DFT results

## ScAl₇N₈ [Cm], Ir substituting for Sc, ordered phase of the alloy
r2SCAN meta-GGA results
nearest-neighbour Ir–N distance, charge state +3: 1.88 angstrom
magnitude of the Ir displacement from its lattice site for defect charge +3: 0.08 angstrom
nearest-neighbour Ir–N distance, charge state +2: 1.92 angstrom
magnitude of the Ir displacement from its lattice site for defect charge +2: 0.12 angstrom
nearest-neighbour Ir–N distance, charge state -1: 2.08 angstrom
magnitude of the Ir displacement from its lattice site for defect charge -1: 0.27 angstrom

## Al7BN8 [Cm], Ir on B's site, an ordered alloy
HSE06 hybrid DFT results
nearest-neighbour Ir–N distance, charge state -4: 2.20 angstrom
magnitude of the Ir displacement from its lattice site for defect charge -4: 0.76 angstrom